Calculated properties

Pb3Se2Te (P2/m), neutral missing Se atom (VSe) (site 3 of 3), vs. pure elements, 24 atoms/cell
functional: DFT-LDA
remark: doubtful: it includes the strain energy of another functional's geometry
E_f: 2.4 eV

cadmium zinc selenide Cd5ZnSe6 (P3m1), neutral interstitial Se (Se_i), vs. pure elements, 36 atoms/cell
functional: DFT (PBEsol)
E_f: 0.9 eV

iridium tungsten oxide IrWO5 (Amm2), neutral missing O atom (VO) (next to 1 Ir and 1 W), vs. pure elements, 28 atoms/cell
functional: DFT (PBEsol)
E_f: 3.6 eV

ordered Ge0.5625Si0.4375 (Cm), neutral missing Ge atom (VGe) (site 4 of 9), 48-atom supercell, Si-rich conditions
functional: r2SCAN meta-GGA
E_f: 3.4 eV

silver chromium aluminum sulfide AgCr4AlS8 (F-43m), neutral interstitial Ag (Ag_i), vs. pure elements, 28 atoms/cell
functional: r2SCAN meta-GGA
remark: not the ground state
E_f: 2.4 eV

CsMgInAs2 (C2/m), neutral Cs vacancy, 30-atom cell, from the pure elements
functional: PET-OMat-S (machine-learned potential)
E_f: 1.9 eV

rhodium antimonide Rh2Sb (Pnma), neutral missing Sb atom (VSb), 24-atom supercell, Rh-rich conditions
functional: DFT (PBEsol)
E_f: 2.4 eV

nickel zinc silicide Ni9ZnSi2 (P4/mmm), neutral Ni-on-Si antisite (NiSi), vs. pure elements, 48 atoms/cell
functional: r2SCAN+rVV10
remark: doubtful: it includes the strain energy of another functional's geometry
E_f: 2.1 eV

ordered In0.625Ga0.375Te (I4/mmm), neutral missing In atom (VIn) (site 2 of 2), vs. pure elements, 32 atoms/cell
functional: HSE06 hybrid DFT
remark: doubtful: it includes the strain energy of another functional's geometry
E_f: 0.7 eV

RhAu2Zn3 intermetallic (P4/mmm), neutral Au-on-Rh antisite (AuRh), vs. pure elements, 24 atoms/cell
functional: AM05
remark: doubtful: it includes the strain energy of another functional's geometry
E_f: 0.5 eV

ordered Zr1.5Ti1.5Au (Pmm2), neutral Ti-on-Zr antisite (TiZr) (site 1 of 2), vs. pure elements, 32 atoms/cell
functional: r2SCAN meta-GGA
E_f: 0.1 eV

Ca2HfIr3 (P63/mmc), neutral Hf vacancy, 36-atom cell, from the pure elements
functional: HSE06 hybrid DFT
remark: doubtful: it includes the strain energy of another functional's geometry
E_f: 3.9 eV

W3MoS6Te2 (P3m1), neutral missing S atom (VS) (site 4 of 6), vs. pure elements, 36 atoms/cell
functional: r2SCAN+rVV10
E_f: 3.8 eV

magnesium lead sulfide MgPb6S7 (P-1), neutral missing Pb atom (VPb) (site 2 of 3), vs. pure elements, 28 atoms/cell
functional: MACE-MPA-0 (machine-learned potential)
E_f: 1.5 eV

magnesium cadmium zinc sulfide Mg2Cd3Zn3S8 (Pm), neutral Zn-on-Cd antisite (ZnCd) (site 1 of 3), vs. pure elements, 32 atoms/cell
functional: r2SCAN meta-GGA
E_f: -0.3 eV

cadmium tin oxide CdSn7O8 (Pmm2), neutral missing Sn atom (VSn) (site 3 of 4), vs. pure elements, 32 atoms/cell
functional: MACE-MPA-0 (machine-learned potential)
remark: doubtful: it includes the strain energy of another functional's geometry
E_f: 1.9 eV

MgScNi4 intermetallic (F-43m), neutral Sc-on-Ni antisite (ScNi), vs. pure elements, 24 atoms/cell
functional: HSE06 hybrid DFT
remark: doubtful: it includes the strain energy of another functional's geometry
E_f: 0.6 eV

gunningite (H2ZnSO5), neutral Zn-on-S antisite (ZnS), vs. pure elements, 36 atoms/cell
functional: PET-OMat-S+D3(BJ) (machine-learned potential)
E_f: 9.4 eV

HfWZn4 intermetallic (F-43m), neutral Zn-on-W antisite (ZnW), vs. pure elements, 24 atoms/cell
functional: LAK
remark: doubtful: it includes the strain energy of another functional's geometry
E_f: -0.5 eV

WPt9Cu2 intermetallic (P4/mmm), neutral missing Pt atom (VPt) (site 1 of 4), vs. pure elements, 48 atoms/cell
functional: DFT (PBEsol)
E_f: 1.5 eV

Mg4Bi3 intermetallic (I-43d), neutral C interstitial defect (C_i), 28-atom supercell, Bi-rich conditions
functional: r2SCAN+SOC
remark: doubtful: it includes the strain energy of another functional's geometry
E_f: 3.1 eV

Ni3Au2CuSn2 intermetallic (Pm), neutral missing Au atom (VAu) (next to 2 Au, 6 Ni and 4 Sn), vs. pure elements, 32 atoms/cell
functional: MACE-MPA-0 (machine-learned potential)
E_f: 0.2 eV

platinum nickel germanide PtNi6Ge (P-6m2), neutral missing Ni atom (VNi) (site 2 of 2), vs. pure elements, 24 atoms/cell
functional: HSE06 hybrid DFT
remark: doubtful: it includes the strain energy of another functional's geometry
E_f: 0.8 eV

OsTlCl6 (R-3m), neutral Cl-on-Os antisite, 32-atom cell, from the pure elements
functional: BLYP
remark: doubtful: it includes the strain energy of another functional's geometry
E_f: 6.1 eV

magnesium cadmium zinc oxide Mg3CdZn3O7 (R3m), neutral missing Mg atom (VMg) (site 1 of 3), vs. pure elements, 42 atoms/cell
functional: HSE06 hybrid DFT
remark: doubtful: it includes the strain energy of another functional's geometry
E_f: 9.5 eV

Hf2GeAs3 (P-4m2), neutral missing Ge atom (VGe), vs. pure elements, 24 atoms/cell
functional: DFT (PBEsol)
E_f: 0.5 eV

Zr5P2Se4 (C2/m), neutral missing Se atom (VSe) (6-fold site), vs. pure elements, 33 atoms/cell
functional: PET-OMAD-S (machine-learned potential)
remark: doubtful: it includes the strain energy of another functional's geometry
E_f: 4.0 eV

In6AlP5Sb2 (P1), neutral O interstitial defect (O_i), vs. pure elements, 28 atoms/cell
functional: r2SCAN meta-GGA
E_f: -2.7 eV

calcium rhodium nickel silicide CaRhNiSi2 (I-4m2), neutral Rh-on-Si antisite (RhSi), vs. pure elements, 25 atoms/cell
functional: r2SCAN meta-GGA
E_f: 1.4 eV

zirconium gallium selenide ZrGaSe (P4/nmm), neutral interstitial Ga (Ga_i), vs. pure elements, 24 atoms/cell
functional: PET-MAD-S 1.6 (machine-learned potential)
E_f: 1.4 eV

TaWMo6 intermetallic (P4/mmm), neutral missing Mo atom (VMo) (site 1 of 3), vs. pure elements, 32 atoms/cell
functional: HSE06 hybrid DFT
remark: doubtful: it includes the strain energy of another functional's geometry
E_f: 4.9 eV

Bi3SbS2Te4 (P1), neutral missing Te atom (VTe) (next to 1 Bi and 2 Sb), vs. pure elements, 30 atoms/cell
functional: r2SCAN+D3(BJ)
E_f: 1.5 eV